Task: estimate the r²SCAN+rVV10 result for AgAuIn2Te4 in P21.
Answer: ΔE_f -0.27 eV atom⁻¹

Task: estimate the PBE result for Cu2FeNbS4 in #111.
Answer: magnetic moment per atom 0.00 μB/atom

Q: What does r²SCAN linear response, Monte Carlo give for Ni9O8F2 in #12 (transition: Curie)?
A: The Curie temperature from linear response is 390 K.

Task: estimate the r2SCAN result for M'-LuTaO4 in P2/c.
Answer: ρ 9.77 g/cm3, decomposition energy (negative if stable) -64 meV/atom and E_coh 7.47 eV atom⁻¹
In the lab, LuTaO4 (phase not stated) shows a density of 9.75 g/cm³.